First-principles data

formula	space group	case	method	remark	surface energy [J/m²]
CdAu4Ge2S7	Cc	(11-1) surface	DFT-r2SCAN	-	0.2
zinc-blende SnGe	-	(311) face	DFT-r2SCAN	-	1.0
Al8 Mg1 Pt6	No. 148	(11-20) face	DFT-r2SCAN	-	1.5
C15 ScAl2	Fd-3m	(331) surface	DFT-r2SCAN	-	1.6
Fe3 Mo6 N2 Ni1	No. 4	(110) face	DFT-r2SCAN	-	2.7
Ba7 O24 Sr1 Ti8	No. 107	(211) face	DFT-r2SCAN	-	1.1
HfMnFe4	F-43m	(111) surface	DFT-r2SCAN	-	2.3
Mo1 Pt1	No. 51	(001) face	DFT-r2SCAN	-	2.4
PbGe3	P-4m2	(110) surface	r2SCAN+rVV10	-	0.8
Al3 Ga3 Nb2	No. 115	(101) face	DFT-r2SCAN	-	1.8
euclase (BeAlSiO4(OH))	-	(010) face	DFT-r2SCAN	-	0.7
Cu16 Mg6 Si7	No. 225	(110) face	DFT-r2SCAN	-	1.2
Hf4C2N	C2/m	(31-1) surface	DFT-r2SCAN	-	2.2
Rh3 Ti4	No. 139	(105) face	DFT-r2SCAN	-	2.0
Li1 Sn1 Te2	No. 166	(10-14) face	DFT-r2SCAN	-	0.2
Al1 Na1 Te2	No. 122	(101) face	DFT-r2SCAN	-	0.3
In1 O9 V3	No. 15	(111) face	DFT-r2SCAN	may be polar	0.7
Mg3Bi4Sb2	P-1	(010) surface	r2SCAN+rVV10	-	0.5
Cu1 K1 Te2 Zn1	No. 119	(101) face	r2SCAN+rVV10	may be polar	0.4
La3Ni3Si7	Amm2	(120) surface, no spin	DFT-r2SCAN	-	1.4
C8 Hf15 N8 Pt1	No. 1	(10-1) face	DFT-PBEsol	-	2.4
Al1 Hf3 N1	No. 63	(011) face	DFT-r2SCAN	-	2.1
Bi1 Mg2 O4	No. 227	(331) face	DFT-r2SCAN	-	1.1
Mg4Al3Ru(HPO4)4(PO4)4·8H2O	P1	(001) surface	DFT-r2SCAN	perhaps lowered by a distortion	0.6
Mg1 S4 Zn3	No. 215	(100) face	DFT-r2SCAN	-	0.8
K3 Li12 O16 Rb1 Si4	No. 87	(100) face	DFT-PBEsol	-	0.7
Heusler Co2MnSb	Fm-3m	(110) surface	DFT-r2SCAN	-	1.6
Cu3AsS4	I-42m	(111) surface	DFT-r2SCAN	-	0.4
Ag2 O4 Te1	No. 15	(10-2) face	DFT-r2SCAN	-	0.7
Y3Cu2Al7	R-3m	(11-20) surface	DFT-r2SCAN	-	1.5
Ag3 In2	No. 164	(01-12) face	DFT-r2SCAN	-	0.8
ThOTe	P4/nmm	(001) surface	DFT-r2SCAN	-	0.1